First-principles data

Ni4GeSn (#187), under 7.5 GPa pressure
functional: PBEsol
density of states within about 0.2 eV of the Fermi energy: 0.581 states/eV per atom

PbGeTi2O6 (#107), (001) in-plane biaxial strain of -1%
functional: PBE+rVV10L
hole effective mass mh* harmonically averaged over directions: 0.854 m_0

Ge3Si (#187)
functional: PBE
GH: 50.59 GPa
Young's modulus (Voigt–Reuss–Hill average): 121.1 GPa
C11: 140.1 GPa
C12: 35.24 GPa
C13: 23.22 GPa

Cr4PtSi (#49)
functional: PBE
magnetic moment: 0.0 μ_B/atom

VNbO4 (P21/c), no spin
functional: PW91
computed band gap: 0.0 eV

Zr3HfO8 (#115), (001) in-plane biaxial strain of +2%, no out-of-plane cell relaxation
functional: PBE
remark: doubtful
hole effective mass mh* harmonically averaged over directions: 1.411 m_0

NaTaSO2 (P4/mmm), -2% biaxial strain in the (110) plane
functional: r²SCAN
electron effective mass: 0.30 m_0

NaTmO2 (#141)
functional: r²SCAN
magnetic moment: 0.5 μ_B/atom

ZB InP, (001) in-plane biaxial strain of -1.2%
functional: r²SCAN
electron effective mass: 0.08 m_0
experiment: unstrained InP (F-43m): electron mass 0.08 m_e (300 K)

Ga4TeSe2S (#8), (001) in-plane biaxial strain of +1.2%
functional: HSE06@PBE
computed Eg (direct): 1.324 eV

KCdWNbO6 (#216)
functional: PET-OMat-S (machine-learned potential)
lowest optical-branch frequency at the BZ center (negative for an imaginary mode): -71.09 cm^-1

Al4P2AsSb (#25), uniaxial strain ε = -2% along [010]
functional: PBEsol
strain energy: 3.200 meV per atom
uniaxial stress σ (positive in tension): -2.208 GPa

NaLiMg2Pd2H6 (P-3m1)
functional: PBE+SOC
density of states within about 0.4 eV of the Fermi energy: 0.120 states/eV per atom

body-centered cubic Ta
functional: TPSS
density of states within about 0.2 eV of the Fermi energy: 1.351 states/eV per atom
mean carrier speed at the Fermi energy: 5.886 10⁵ m/s

PbCdTe2 (#140)
functional: GLLB-SC
computed Eg (direct): 0.935 eV

BaSrNI (#160)
functional: PBE
computed Eg (direct): 1.558 eV

LaIn2Bi2As (#187), under 1 GPa pressure
functional: PBE
remark: doubtful
density of states within about 0.2 eV of the Fermi energy: 0.133 states/eV per atom

SnGeO4, atomically thin sheet, εxx = +1.6%, other strain components zero, x ∥ shortest lattice vector
functional: HSE06
computed Eg (direct): 4.713 eV

Mo4S4SeTe3 (P3m1), +1.5% shear strain between [11-20] and [1-100]
functional: MACE-MPA-0+D3(BJ) (machine-learned potential)
strain energy: 1.010 meV per atom
σ_shear: 1.071 GPa

double perovskite Ba2LaIrO6 (#148), (0001) in-plane biaxial strain of +2.4%, no out-of-plane cell relaxation
functional: PBE
magnetic moment: 0.2 μ_B/atom

HfTiN2 (#123)
functional: PBE
lowest optical-branch frequency at the BZ center (negative for an imaginary mode): 203.8 cm^-1

TaWMo2Se8 (#8)
functional: GFN1-xTB (tight binding)
computed band gap: 0.0 eV

LiScF4 (#166), +4.5% shear, axes [0001] and [1-100]
functional: PBE
mean NN distance: 2.110 Å
shortest F–X distance (X in the first shell): 1.990 Å
longest F bond length in the first coordination shell: 2.619 Å

Pb2HfSnO6 (#107)
functional: SevenNet-0 (machine-learned potential)
heat of formation: -2.0 eV/atom

GeBiSbSe4, atomically thin sheet
functional: HSE06@PBE
E_vac − E_CBM: 4.6 eV

Sn3GeO8 (C2/m), +2% biaxial strain in the (001) plane
functional: CHGNet 0.3.0+D3(BJ) (machine-learned potential)
strain energy: 4.714 meV per atom
average in-plane normal stress (+ tensile, − compressive): 3.199 GPa

CdMg3O4 (#156), +5.4% shear, axes [0001] and [11-20]
functional: MACE-MPA-0 (machine-learned potential)
strain energy: 3.889 meV per atom
σ_shear: 1.752 GPa

Ni4GeSi3 (#146)
functional: PET-OMat-S (machine-learned potential)
GH: 34.64 GPa
Young's modulus (Voigt–Reuss–Hill average): 97.04 GPa
C11: 231.3 GPa
C12: 130.8 GPa
C13: 135.8 GPa
C33: 202.0 GPa

NaGaSe2 (#140)
functional: PBEsol
V/N: 22 Å^3/atom

HfWTi2Si4 (Pm)
functional: LDA
density of states within about 0.2 eV of the Fermi energy: 0.535 states/eV per atom

Ba2TaHfO6 (#123)
functional: MACE-MPA-0 (machine-learned potential)
GH: 79.93 GPa
Young's modulus (Voigt–Reuss–Hill average): 204.8 GPa
C11: 292.0 GPa
C12: 88.77 GPa
C13: 90.58 GPa
C33: 278.3 GPa

Ir2Co3 (Immm), -1.5% biaxial strain in the (001) plane
functional: PBE
computed band gap: 0.0 eV